r2SCAN+D4 run on orthorhombic ICl [Pnma] finished: magnetic moment = 0.00 μB/atom
phonons alone in PBEsol, at 300 K run on tetragonal KZn2Sb2 [I4/mmm] finished: mean free path of electrons at 300 K = 6.5 nm
HSE06 hybrid DFT run on trigonal Na2Ca2NCl3 [P-3m1] finished: calculated least direct gap = 3.41 eV
r2SCAN meta-GGA run on hexagonal LiTc3Pd2 [P-6m2] finished: magnetic moment = 0.00 μB/atom